Co4Ga3Ge [P4/mmm] / r2SCAN meta-GGA / Ge 4s PDOS per atom integrated over occupied states: 1.3 / occupied Ge 4s band center relative to the Fermi level: -10.02 eV / Ge 4p PDOS per atom integrated over occupied states: 2.9 / occupied Ge 4p band center relative to the Fermi level: -5.19 eV
orthorhombic Bi6FeTi4O18 [Fmm2] / r2SCAN+U / minimum Ti–O interatomic distance: 1.77 Å / minimum Fe–O interatomic distance: 1.93 Å / minimum Bi–O interatomic distance: 2.12 Å
tetragonal NiAuGa4 [P4/mmm] / r2SCAN meta-GGA / imaginary part of the interband dielectric function at 3 eV: 18 / imaginary part of the interband dielectric function at 5 eV: 6.3
orthorhombic YCoAl2 [Cmmm] / r2SCAN meta-GGA / calculated band gap Eg: 0.0 eV
tetragonal Sc2Mg3Ru [P4/mmm] / r2SCAN meta-GGA / volume: 21 Å3/atom
monoclinic Ba2CaSn2 [C2/m] / r2SCAN meta-GGA / average Bader charge of Ba: 1.18 e / average Bader charge of Ca: 1.29 e / average Bader charge of Sn: -1.82 e
ScCrRu2C [P4/mmm] / r2SCAN meta-GGA / Sc 3d partial density of states at the Fermi level per eV per Sc atom: 0.12 / Cr 3d partial density of states at the Fermi level per eV per Cr atom: 0.18 / Ru 4d partial density of states at the Fermi level per eV per Ru atom: 0.19 / C 2p partial density of states at the Fermi level per eV per C atom: 0.025
orthorhombic Sr3H5F [Cmcm] / r2SCAN meta-GGA / minimum Sr–H interatomic distance: 2.34 Å / closest H–H contact distance: 2.49 Å / minimum Sr–F interatomic distance: 2.54 Å